| Crystal | Symmetry | System | Functional | Remark | Result |
|---|---|---|---|---|---|
| RbKMgCl4 | I4mm | - | optB88-vdW | doubtful: it includes the strain energy of another functional's geometry | heat of formation -2.2 eV/atom |
| Ba2SnOS3 | Immm, orthorhombic | - | r2SCAN+D3(BJ) | - | mean atomic volume 24 Å³ per atom |
| BaSr2In3Sn3H3 | R3 | - | PBEsol | doubtful | average high-frequency dielectric constant 18.34; orientationally averaged refractive index in the long-wavelength limit 4.282 |
| ordered Ba0.5Ca0.5Te | R3m, rhombohedral | - | r²SCAN | - | density 4.731 g/cm3; average nearest-neighbor distance 3.293 Å; unit-cell edge length a 4.654 Å; c lattice constant 24.28 Å; Ca-site bond length averaged over the 6 nearest neighbours 3.238 Å |
| RaPdBr6 | R-3m, rhombohedral | - | PBEsol | - | C44 14.25 GPa; ν (Hill average) 0.305; polycrystalline longitudinal sound velocity 2.492 km/s; S-wave velocity of the polycrystalline material 1.320 km/s; θ_D from the mean sound velocity 141.8 K |
| ordered Sc0.5In0.5N | P-3m1, trigonal | - | PET-OMAD-S (machine-learned potential) | - | K_0 187 GPa |
| ZrTa3Al2 | Fmm2, orthorhombic | - | PBEsol | - | heat of formation -0.2 eV/atom |
| ordered Mg0.5Zn0.5O | R-3m, rhombohedral | +1.8% shear strain between [0001] and [11-20] | rigid-ion Morse (force field) | - | strain energy per atom 0.966 meV per atom; shear stress σ_s 1.853 GPa |
| HfNbV2C4 | Cmmm | - | PET-MAD-S 1.6 (machine-learned potential) | - | mean atomic volume 11 Å³ per atom |
| MnNiCu | I4mm, tetragonal | - | HSE06 | doubtful: the k-mesh, or the interpolation on it, may be too coarse | density of states N(E) averaged over approximately E_F ± 0.2 eV 0.331 states/eV per atom |
| Sc2SbBi | P63/mmc, hexagonal | at 2 GPa | HSE06 | - | density of states N(E) averaged over approximately E_F ± 0.2 eV 0.145 states/eV per atom |
| NiAl4 | R-3m, rhombohedral | - | LAK | - | density of states N(E) averaged over approximately E_F ± 0.2 eV 0.349 states/eV per atom |
| 4Hb-TaS2 | - | -2.25% biaxial strain in the (11-20) plane, other dimensions held | MS-B86bl | - | density of states N(E) averaged over approximately E_F ± 0.4 eV 0.490 states/eV per atom |
| Ba2CN2Cl2 | C2/m, monoclinic | - | PBEsol | - | mean atomic volume 24 Å³ per atom |
| Pb6SeSTe4 | C2/m, monoclinic | - | HSE06 | - | calculated E_g 1.0 eV |
| K2NaRhI4Br2 | C2/m, monoclinic | - | HSE06 | - | calculated E_g 2.3 eV |